Simulation summary

At the r2SCAN meta-GGA level, neutral V_In in BaGeIn [No. 156] (simulation box of 27 atoms) shows a mean density of states in a window of roughly ±0.4 eV centred on EF of 0.370 states/eV per atom.